Calculated properties

We ran MN15-L on rhombohedral Cd$_{4}$SSe$_{2}$Te (space group R3m, rhombohedral) (on the lattice of Hg4SSe2Te) and found that its calculated bandgap energy is 0.37 eV.
We ran HSE06 on BaZrAsPO8 (space group Cm) (-2.4% biaxial strain in the (001) plane) and found that its calculated bandgap energy is 5.99 eV.
When GaB3As2PSb (space group Cm) is calculated with HSE06, the calculated bandgap energy is 0.47 eV.
When cubic MnOZr$_{3}$ (space group Pm$\bar{3}$m, cubic) is calculated with HISS, the calculated bandgap energy is 0.00 eV.